Computed values

[PBEsol on HSE06 geometries] Al2O3/As-terminated In0.5Ga0.5As(001), As dangling bond (backed by one Al, one Ga and one In) with added F (charge -2; 0.1 Å into the In0.5Ga0.5As from the interface; nearest its centre are Al at 1.4 Å, As at 1.7 Å and F at 1.7 Å) in a stack (remark: atoms' shifts narrowly missed their lab check; one small model of the interface; the alloy is an ordered stand-in; the passivant doesn't stay bonded at the defect; the defect has rebonded away from its first site): defect-induced initial-state Al 2p core-level shift for one atom 3.4 Å from the defect center = -0.30 eV, defect-induced initial-state In 3d core-level shift for one atom 3.5 Å from the defect center = -0.46 eV, defect-induced initial-state Al 2p binding-energy shift for one atom 3.8 Å from the defect center (lower-valued of 2 site types at that distance) = -0.42 eV, change in Al 2p binding energy on introducing the defect (initial-state model, single atom, higher in value of 2 kinds of site 3.8 Å from the defect centre) = -0.30 eV, defect-induced initial-state O 1s binding-energy shift for one atom 4.0 Å from the defect center (lower-valued of 2 site types at that distance) = -0.69 eV, change in O 1s binding energy on introducing the defect (initial-state model, single atom, higher in value of 2 kinds of site 4.0 Å from the defect centre) = -0.42 eV